Computed values

PtPd<sub>4</sub>Se<sub>8</sub> (platinum palladium selenide) [R-3m], point defect V<sub>Pd</sub> (q = 0) (site 2 of 2), 52 atoms per supercell, pure elements as reference by rev-vdW-DF2 (remark: doubtful: it includes the strain energy of another functional's geometry) => E<sub>f</sub> 2.2 eV
Pb<sub>3</sub>CdSnS<sub>5</sub> (lead cadmium tin sulfide) [R3m], (11-20) surface plane, 8.2-Å-thick slab by DFT-PBEsol => E<sub>vac</sub> − E<sub>CBM</sub> 3.4 eV
Ga<sub>4</sub>Se<sub>3</sub>Te<sub>3</sub> (010) [Cm], 4.0-Å-thick slab by DFT-PBEsol => E<sub>vac</sub> − E<sub>CBM</sub> 3.9 eV
Sc<sub>6</sub>PdSi<sub>2</sub> (scandium palladium silicide) [P31m] by hybrid DFT (HSE06) => DOS within ~0.4 eV of E<sub>F</sub> 0.915 states/eV per atom
Pd<sub>5</sub>Au<sub>2</sub>Te (palladium gold telluride) [I4/mmm] by DFT (r2SCAN) => formation energy -0.2 eV atom⁻¹
Rb<sub>2</sub>KPdF<sub>6</sub> (rubidium potassium palladium fluoride) [I4/m], point defect V<sub>F</sub> (q = 0) (2-fold site), 30 atoms per supercell, pure elements as reference by r2SCAN-L (remark: doubtful: it includes the strain energy of another functional's geometry) => E<sub>f</sub> 2.8 eV
Ti<sub>15</sub>In<sub>6</sub>BiAs<sub>2</sub> (titanium indium bismuth arsenide) [Fmmm] by hybrid DFT (HSE06) => DOS within ~0.4 eV of E<sub>F</sub> 0.544 states/eV per atom
PbSn<sub>2</sub>Te<sub>3</sub> (lead tin telluride) [Immm] by PET-MAD-S 1.6 (machine-learned potential) => formation energy -0.4 eV atom⁻¹
TlCu<sub>3</sub>Se<sub>2</sub> (thallium copper selenide) [C2/m] by hybrid DFT (HSE06) => volume 20 A^3/atom
Mn<sub>6</sub>FeGaN<sub>2</sub> (manganese iron gallium nitride) [Fm-3m] by PBEsol+DMFT => largest paramagnetic-state d-shell local moment at long times 2.996 μ_B, largest equal-time local magnetic moment of any d shell 3.305 μ_B
Gd2Ni8SiGe [Immm] by DFT (r2SCAN) => net magnetic moment μ 1.2 μB/atom
Ti<sub>4</sub>CoBi<sub>2</sub> intermetallic [C2/c] by DFT (r2SCAN) => a-axis lattice constant 11.61 Å, unit-cell edge length b 10.54 Å, unit cell dimension c 4.852 Å